Calculated properties

Calculations on SmPdCd (space group P-62m) with r²SCAN yield an imaginary dielectric function ε2 (interband only) at 0.5 eV of 98, an imaginary dielectric function ε2 (interband only) at 0.75 eV of 57, an imaginary dielectric function ε2 (interband only) at 1 eV of 33, an imaginary dielectric function ε2 (interband only) at 1.25 eV of 22, an imaginary dielectric function ε2 (interband only) at 1.5 eV of 16 and an imaginary dielectric function ε2 (interband only) at 2 eV of 13.
Calculations on intermetallic Ca8Mg2In (space group Imm2) with r²SCAN yield an imaginary dielectric function ε2 (interband only) at 3 eV of 3.4 and an imaginary dielectric function ε2 (interband only) at 5 eV of 2.8.
Calculations on ErNiP (erbium nickel phosphide) (space group P6_3/mmc) with r²SCAN yield an imaginary dielectric function ε2 (interband only) at 0.5 eV of 23, an imaginary dielectric function ε2 (interband only) at 0.75 eV of 16, an imaginary dielectric function ε2 (interband only) at 1 eV of 17, an imaginary dielectric function ε2 (interband only) at 1.25 eV of 16, an imaginary dielectric function ε2 (interband only) at 1.5 eV of 13 and an imaginary dielectric function ε2 (interband only) at 2 eV of 14.
Calculations on NaPd3O4 (sodium palladium oxide) (space group Pm-3n) with r²SCAN yield an imaginary dielectric function ε2 (interband only) at 3 eV of 9.3 and an imaginary dielectric function ε2 (interband only) at 5 eV of 3.8.
Calculations on Y4GeTe2S (space group P2/m) with r2SCAN+rVV10 yield an imaginary dielectric function ε2 (interband only) at 3 eV of 7.1 and an imaginary dielectric function ε2 (interband only) at 5 eV of 8.6.
Calculations on CaScZr2N4 (space group Imma) with r²SCAN yield an imaginary dielectric function ε2 (interband only) at 0.5 eV of 1.8, an imaginary dielectric function ε2 (interband only) at 0.75 eV of 0.55, an imaginary dielectric function ε2 (interband only) at 1 eV of 0.47, an imaginary dielectric function ε2 (interband only) at 1.25 eV of 1.9, an imaginary dielectric function ε2 (interband only) at 1.5 eV of 0.62 and an imaginary dielectric function ε2 (interband only) at 2 eV of 0.26.
Calculations on Ni8Ge2As (space group Immm) with r²SCAN yield an imaginary dielectric function ε2 (interband only) at 3 eV of 9.5 and an imaginary dielectric function ε2 (interband only) at 5 eV of 7.8.
Calculations on LaZn2Al (space group Cmcm) with r²SCAN yield an imaginary dielectric function ε2 (interband only) at 0.5 eV of 28, an imaginary dielectric function ε2 (interband only) at 0.75 eV of 39, an imaginary dielectric function ε2 (interband only) at 1 eV of 48, an imaginary dielectric function ε2 (interband only) at 1.25 eV of 39, an imaginary dielectric function ε2 (interband only) at 1.5 eV of 39 and an imaginary dielectric function ε2 (interband only) at 2 eV of 31.
Calculations on intermetallic CaNb6Sn6 (space group P6/mmm) with r²SCAN yield an imaginary dielectric function ε2 (interband only) at 3 eV of 15 and an imaginary dielectric function ε2 (interband only) at 5 eV of 12.
With r²SCAN, we obtain for intermetallic Hf4Ru3Pd (space group Pmmm) an imaginary dielectric function ε2 (interband only) at 3 eV of 13 and an imaginary dielectric function ε2 (interband only) at 5 eV of 13.
With r²SCAN, we obtain for intermetallic ZnIn5 (space group P-6m2) an imaginary dielectric function ε2 (interband only) at 0.5 eV of 265, an imaginary dielectric function ε2 (interband only) at 0.75 eV of 94, an imaginary dielectric function ε2 (interband only) at 1 eV of 46, an imaginary dielectric function ε2 (interband only) at 1.25 eV of 45, an imaginary dielectric function ε2 (interband only) at 1.5 eV of 28 and an imaginary dielectric function ε2 (interband only) at 2 eV of 10.
Calculations on NiCuSb4 (nickel copper antimonide) (space group P2_1/c) with r²SCAN yield an imaginary dielectric function ε2 (interband only) at 0.5 eV of 56, an imaginary dielectric function ε2 (interband only) at 0.75 eV of 46, an imaginary dielectric function ε2 (interband only) at 1 eV of 53, an imaginary dielectric function ε2 (interband only) at 1.25 eV of 55, an imaginary dielectric function ε2 (interband only) at 1.5 eV of 47 and an imaginary dielectric function ε2 (interband only) at 2 eV of 36.
With r²SCAN, we obtain for ScNiIrSn (space group F-43m) an imaginary dielectric function ε2 (interband only) at 3 eV of 12 and an imaginary dielectric function ε2 (interband only) at 5 eV of 13.
With r²SCAN, we obtain for intermetallic CaRhAu (space group Imma) an imaginary dielectric function ε2 (interband only) at 3 eV of 9.5 and an imaginary dielectric function ε2 (interband only) at 5 eV of 4.5.
Calculations on Ca3Si4 (space group Immm) with r²SCAN yield an imaginary dielectric function ε2 (interband only) at 3 eV of 14 and an imaginary dielectric function ε2 (interband only) at 5 eV of 7.9.
With r²SCAN, we obtain for Ir3Zn (space group Imm2) an imaginary dielectric function ε2 (interband only) at 0.5 eV of 61, an imaginary dielectric function ε2 (interband only) at 0.75 eV of 60, an imaginary dielectric function ε2 (interband only) at 1 eV of 53, an imaginary dielectric function ε2 (interband only) at 1.25 eV of 50, an imaginary dielectric function ε2 (interband only) at 1.5 eV of 48 and an imaginary dielectric function ε2 (interband only) at 2 eV of 32.
Calculations on ZrNb3Sn2C2 (zirconium niobium tin carbide) (space group P3m1) with r²SCAN yield an imaginary dielectric function ε2 (interband only) at 3 eV of 16 and an imaginary dielectric function ε2 (interband only) at 5 eV of 13.
Calculations on intermetallic Sr2Ru2Ga3 (space group C2/m) with r²SCAN yield an imaginary dielectric function ε2 (interband only) at 0.5 eV of 42, an imaginary dielectric function ε2 (interband only) at 0.75 eV of 24, an imaginary dielectric function ε2 (interband only) at 1 eV of 28, an imaginary dielectric function ε2 (interband only) at 1.25 eV of 27, an imaginary dielectric function ε2 (interband only) at 1.5 eV of 23 and an imaginary dielectric function ε2 (interband only) at 2 eV of 13.
With r²SCAN, we obtain for Rb3Cu8S6 (rubidium copper sulfide) (space group C2/m) an imaginary dielectric function ε2 (interband only) at 3 eV of 3.3 and an imaginary dielectric function ε2 (interband only) at 5 eV of 5.6.
Calculations on intermetallic Sr2AuZn3Sn4 (space group P-4m2) with r²SCAN yield an imaginary dielectric function ε2 (interband only) at 3 eV of 17 and an imaginary dielectric function ε2 (interband only) at 5 eV of 4.9.
Calculations on SrPd3As2 (space group C2/m) with r²SCAN yield an imaginary dielectric function ε2 (interband only) at 3 eV of 8.2 and an imaginary dielectric function ε2 (interband only) at 5 eV of 6.0.
With r²SCAN, we obtain for SrPt6P2 (space group Pa-3) an imaginary dielectric function ε2 (interband only) at 3 eV of 13 and an imaginary dielectric function ε2 (interband only) at 5 eV of 6.9.
Calculations on CaAu2In3 (space group Pmc21) with r²SCAN yield an imaginary dielectric function ε2 (interband only) at 3 eV of 11 and an imaginary dielectric function ε2 (interband only) at 5 eV of 3.3.
Calculations on intermetallic YAu2Zn (space group Pnma) with r²SCAN yield an imaginary dielectric function ε2 (interband only) at 0.5 eV of 87, an imaginary dielectric function ε2 (interband only) at 0.75 eV of 52, an imaginary dielectric function ε2 (interband only) at 1 eV of 37, an imaginary dielectric function ε2 (interband only) at 1.25 eV of 26, an imaginary dielectric function ε2 (interband only) at 1.5 eV of 19 and an imaginary dielectric function ε2 (interband only) at 2 eV of 15.